Computed values

formula	symmetry	system	lab value	method	result
BN	P6̄m2	-	BN (cubic (zincblende), F-43m): density 3.5 g/cm³ (X-ray lattice constant); BN (phase not stated): cohesive energy 314.6 kcal/mol	r2SCAN+rVV10	density 2.34 g/cm³; energy above competing phases -1250 meV/atom; cohesive energy 6.96 eV/atom
RbBaGaBi₂ intermetallic	C2/m	-	-	DFT-r2SCAN	density 5.89 g/cm³; energy above competing phases 7 meV/atom; cohesive energy 2.70 eV/atom
yttrium manganese aluminum oxide YMn₃Al₄O₁₂	Im3̄	-	-	r2SCAN+U	density 4.98 g/cm³; energy above competing phases 2 meV/atom
BaFe3O6	C2/m	-	-	DFT-r2SCAN	density 4.63 g/cm³; energy above competing phases 115 meV/atom; cohesive energy 5.17 eV/atom
ScAu₂ intermetallic	I4/mmm	spin polarization neglected	-	DFT-r2SCAN	density 13.27 g/cm³; cohesive energy 4.50 eV/atom; states at Fermi level 0.34 per eV per atom
MgVWB6	R3m	-	-	DFT-PBE	density 6.99 g/cm³; energy above competing phases -9 meV/atom; cohesive energy 6.29 eV/atom; states at Fermi level 0.33 per eV per atom
TmPd₆Cu intermetallic	Fm3̄m	-	-	DFT-r2SCAN	density 11.66 g/cm³; energy above competing phases 63 meV/atom; states at Fermi level 0.81 per eV per atom
rubidium bismuth selenide Rb₄Bi₅Se₁₀	C2/m	-	-	r2SCAN+rVV10	density 5.81 g/cm³; energy above competing phases 43 meV/atom; cohesive energy 3.06 eV/atom; states at Fermi level 0.72 per eV per atom